Calculated properties

Q: What does PBE0-D3(BJ) on r²SCAN+rVV10 geometries give for the reaction La-O + HF → La-F + H-O of one molecule with one La-O bond in amorphous La2O3 (at one 2.39 Å bond picked as typical, with the attacked La bonded to 6 O, and the leaving O to 4 La at angles of 91°, 99° and 159° to the bond) (remark: the same calculation in r2SCAN+rVV10 missed its lab check on reaction energies; a learned potential made the glass; other bonds change too; the search is unsure in glasses with a metal; the molecule falls apart with no barrier; the attacked bond doesn't fully break)?
A: The reaction energy (from the free gas and the empty glass, negative if favourable) is -1.41 eV.

Task: estimate the PBEsol ΔSCF on r²SCAN+rVV10 geometries result for a C atom (in C8H24N4Ta; bonded to 3 H and N; one of 8 alike) of reacted Ta(NMe2)5 (split into C8H24N4Ta (on Mo) and C2H6N (on Mo)) on bare Mo(110) slab (surface coverage 0.89 nm⁻²) (remark: not checked against measurements; other products may be lower; the hole is probably overscreened in this small cell; a charge-transfer final state, so the main line may lie higher).
Answer: core-level C 1s binding-energy shift (relative to C bonded to 3 H and N in gaseous Ta(NMe2)5, after adding the adsorbate-free surface's work function) -0.11 eV

Q: What does rev-vdW-DF2 give for the reaction 11 Al(CH3CH(CH2)CH3)3(g) + 2 Rh(C2H4)2Cp(g) → Rh2Al9(s) + 2 AlCp(g) + 33 CH3C(CH2)CH3(g) + 4 C2H4(g) + 33/2 H2(g) (remark: this method missed its lab check, putting depositions too far uphill)?
A: The electronic reaction energy is 19.40 eV, the reaction free energy with each gas at 1 bar (200 °C) is -15.46 eV, the reaction free energy with each gas at 1 bar (300 °C) is -21.67 eV and the reaction free energy with each gas at 1 bar (400 °C) is -27.90 eV.

Q: What does LAK on r²SCAN geometries give for a Ga atom (bonded to 4 O at 1.78 to 1.97 Å) in reduced-density amorphous InGaZnO4 (ρ = 5.53 g cm⁻³) (defect-free, melt-quenched sample 8) (remark: such values missed their lab check; a learned potential made the glass; the sign means little, as η is near 1)?
A: The quadrupole coupling C_Q of ⁷¹Ga is -21.5 MHz.

Task: estimate the LAK on r²SCAN geometries result for an O atom (bonded to 2 In and 1 Ga at 1.84 to 2.11 Å) in amorphous In-Ga-Zn oxide (In:Ga:Zn = 5:1:3) (defect-free, quenched sample 4) (remark: such values missed their lab check; a learned potential made the glass).
Answer: quadrupole coupling C_Q of ¹⁷O 3.95 MHz

Task: estimate the TASK on r²SCAN geometries result for SnO2 (P42/mnm) with Ti on 3.12% of the Sn sites (8.6×10²⁰ cm⁻³) (periodic array of neutral dopants, at the undoped r2SCAN lattice, no spin-orbit coupling) (remark: not checked against measurements).
Answer: mean energy of the third-lowest Ti d level in the conduction band (above the valence band edge) 5.58 eV, bottom of the third-lowest Ti d level in the conduction band (above the valence band edge) 5.24 eV, top of the third-lowest Ti d level in the conduction band (above the valence band edge) 5.91 eV, filling of the third-lowest Ti d level in the conduction band 0.0 % and share on Ti of the third-lowest Ti d level in the conduction band 41 %

Q: What does PBE0-D3(BJ)//ωB97X-D3(BJ) give for the gas-phase dissociative ionization e⁻ + RuMeCl2 → RuMeCl + Cl⁺ + 2 e⁻ (remark: not checked against measurements; a ground state's spin is unsure)?
A: The thermochemical threshold energy at 0 K is 16.65 eV.

Q: What does transition-state theory on rev-vdW-DF2//r²SCAN+rVV10 give for the reaction Ru(EtCp)(dmpd) → Ru(dmpd)* + EtCp* (Ru(EtCp)(dmpd) = (2,4-dimethylpentadienyl)(ethylcyclopentadienyl)ruthenium) at a full inhibitor layer of acetylacetone (enol) (bound by Hacac → C5H7O2* + ½ H2; 3.4 per nm²) on pristine (100) surface of TiN (10 Pa gas pressure, 1.78 nm² cell) (remark: not checked against measurements; a surface atom is drawn up, over an unknown barrier; from a constrained structure, not a true saddle; its electronic state is in doubt; with estimated vibrations)?
A: The Arrhenius activation energy of the reaction from the adsorbed state (250 °C) is 5.66 eV, the log10 of the rate constant of the reaction from the adsorbed state in s⁻¹ (250 °C) is -40.7 and the log10 of the reaction probability per collision (250 °C) is -55.7.

Q: What does ωB97M(2) with measured sublimation enthalpies and rev-vdW-DF2's formation energy of the solid give for the reaction W((CH3)3CN)2(N(CH3)2)2(g) + 5 SiH2Cl2(g) → WSi2(s) + 2 CH3C(CH2)CH3(g) + 2 CH3NCH2(g) + 3 SiCl2(g) + 2 H2(g) + 4 HCl(g) + 2 NH3(g) (remark: the same calculation in ωB97M-V missed its lab check)?
A: The reaction enthalpy at 298 K is 9.18 eV.

Task: estimate the HSE06 on r²SCAN geometries result for an O atom (bonded to 1 Ga and 3 Zn; 3.53 Å from the defect) at interstitial H (charge -1; as a hydroxyl; nearest metals Zn at 2.5 Å, Ga at 2.6 Å, Zn at 2.6 Å, Zn at 2.6 Å and Zn at 2.6 Å) in Ga-Zn-O in the amorphous phase (Ga:Zn at. ratio 1:1) (remark: such values missed their lab check; a learned potential made the glass; it may ionize in a larger cell; metals trap two of the electrons, and in HSE06 such forms are almost never as stable as charge +1; includes a lasting rearrangement of the glass).
Answer: quadrupole coupling C_Q of ¹⁷O 3.61 MHz

Q: What does PBE0-D3(BJ)//ωB97X-D3(BJ) give for electron-induced dipolar dissociation of gaseous (MgF2)2 to MgF2⁺ + MgF2⁻ (remark: not checked against measurements)?
A: The thermochemical threshold energy at 0 K is 14.14 eV.

Task: estimate the r²SCAN+rVV10 result for Ti(OMe)4 adsorbed on β-Si3N4(0001) with 6.0 NH2 and 6.0 NH per nm² (coverage 0.67 per nm², intact) (remark: not checked against measurements; counts from the monomer, though the vapour can be largely dimers).
Answer: adsorption energy (negative if bound) -1.00 eV

Task: estimate the r2SCAN meta-GGA result for an O atom (bonded to 4 Zn; 3.32 Å from the defect) at interstitial H (charge -1; as H on metal; nearest metals Zn at 1.7 Å, Zn at 1.7 Å, Zn at 2.5 Å, Zn at 2.7 Å and Zn at 2.8 Å) in In-Zn-O in the amorphous phase (In:Zn at. ratio 1:3) (remark: such values missed their lab check; a learned potential made the glass; usually not the lowest form at this charge).
Answer: quadrupole coupling C_Q of ¹⁷O 1.79 MHz and field-gradient asymmetry η 0.88

Task: estimate the RPBE ΔSCF on r²SCAN+rVV10 geometries result for a C atom (bonded to 4 C) of gaseous pivalic acid (tBuCOOH) (one molecule in free space).
Answer: core-level C 1s binding energy (from the vacuum level, calibrated to one measured line) 291.23 eV and core-level C 1s binding-energy shift (relative to C bonded to 4 H in gaseous CH4) 0.39 eV

Q: What does PBEsol on HSE06 geometries give for a vacancy of O in rutile SnO2 (P42/mnm) (charge +1, spin 1/2, about C2v symmetry, nucleus: Sn with 5 O at 2.01 to 2.06 Å, with the most spin, mean of 2 alike) (remark: the isotropic part lacks core polarization)?
A: The isotropic ¹¹⁹Sn hyperfine coupling a is -2396 MHz and the axial ¹¹⁹Sn hyperfine coupling b (A∥ = a + 2b) is -48.7 MHz.

Task: estimate the r²SCAN-D4//ωB97X-D3(BJ) result for the vapor-phase elimination of atomic O from MnOBr to give MnBr (remark: not checked against measurements).
Answer: bond dissociation energy at 0 K 4.25 eV

Q: What does PBEsol on HSE06 geometries give for a gallium-vacancy complex (Ga_Si–V_Si) in diamond cubic elemental silicon (Fd-3m) (charge 0, spin 1/2, about Cs symmetry, nucleus: Si with 3 Si at 2.37 to 2.44 Å, 3.73 Å from the atom with the most spin, mean of 2 alike)?
A: The net spin on the atom (in its Voronoi cell) is 0.051 electrons.

Task: estimate the r²SCAN-D4//ωB97X-D3(BJ) result for gas-phase ligand exchange between NbBr5 and Si2H6 to form NbHBr4 and SiH3SiH2Br (remark: not checked against measurements).
Answer: reaction enthalpy at 298 K 21.1 kJ/mol

Q: What does LAK + Boltzmann transport with a constant mean free path give for NiSi2P3 (Imm2) (r2SCAN structure, axes a < c < b) (remark: not checked against measurements)?
A: The transverse orbital magnetoresistance Δρ/ρ (averaged over three axes, with field times mean free path at 100 T nm) is 1.2 %, the transverse orbital magnetoresistance Δρ/ρ (averaged over three axes, with field times mean free path at 1000 T nm) is 40 %, the longitudinal orbital magnetoresistance Δρ/ρ (averaged over three axes, with field times mean free path at 100 T nm) is 0.47 % and the longitudinal orbital magnetoresistance Δρ/ρ (averaged over three axes, with field times mean free path at 1000 T nm) is 16 %.

Task: estimate the r²SCAN+rVV10 result for one NH3 molecule on freestanding N-doped porous graphene (pore of one missing six-atom ring, 6 substitutional N atoms at the rim) (at the penetration transition state).
Answer: widening of the opening (mean in-plane move of the nearest atoms away from the guest) 0.02 Å, largest displacement of an atom of the sheet 0.03 Å, deformation energy of the sheet 0.02 eV and net spin moment 0.00 μB

Task: estimate the r²SCAN+rVV10 result for acetylacetone (enol) adsorbed on GaN(0001), with OH on three in four of the top Ga atoms and H2O on the rest (associative (non-dissociative) adsorption at 0.95 nm⁻²) (remark: the slab has an unscreened polarization field; the surface is metastable, as it has a lower form).
Answer: net Bader charge on the adsorbate 0.01 e and vacuum level shift on adsorption -0.45 eV

Q: What does PW6B95-D3(BJ)//ωB97X-D3(BJ) give for the gas-phase abstraction pathway from SnCl4 + SiH3 to SnCl3 + SiH3Cl (remark: the same calculation in ωB97M-V missed its lab check on activation energies)?
A: The activation enthalpy at 298 K (from separated reactants, doublet path) is -8.0 kJ/mol.

Q: What does PBEsol (partly with r²SCAN force constants) + T-matrix and Boltzmann transport give for a molybdenum-on-carbon substitution (Mo_C) in 4H-carborundum (P6_3mc) (4H, C(h) site, q = +2, Mo off-site in an interstitial-vacancy-like geometry, no phonon-carrier scattering, n_def = 1e20 cm⁻³, isotropic average) (remark: the same calculation in r2SCAN missed its lab check on dopants that give free carriers; the defect's scattering is probably a little low; from a small supercell, whose images affect the defect strongly)?
A: The lattice thermal conductivity at 300 K (free paths limited by boundaries to 20 nm) is 19.8 W/(m K), the lattice thermal conductivity at 300 K (free paths limited by boundaries to 100 nm) is 35.0 W/(m K) and the lattice thermal conductivity at 300 K (free paths limited by boundaries to 1000 nm) is 52.9 W/(m K).

Task: estimate the transition-state theory on ωB97M-V//r²SCAN+rVV10 result for bis(ethylcyclopentadienyl)ruthenium adsorbed on a full inhibitor layer of trimethoxy(phenyl)silane (bound by SiPh(OMe)3 + H* → SiC8H11O2* + CH4O; 2.1 per nm²) on amorphous SiO2 film surface with an areal OH density of 4.1/nm² (A = 1.45 nm² per cell) (remark: not checked against measurements; one patch of a glass that a learned potential made; the slab has a lower form; with estimated vibrations).
Answer: Arrhenius activation energy of molecular desorption (250 °C) 0.76 eV, log10 of the rate constant of molecular desorption in s⁻¹ (150 °C) 9.1, log10 of the rate constant of molecular desorption in s⁻¹ (250 °C) 10.9 and log10 of the rate constant of molecular desorption in s⁻¹ (350 °C) 12.1